1. Sr-Ag-In compound Sr2Ag3In (space group No. 8): revTPSS formation energy per atom -0.25 eV atom⁻¹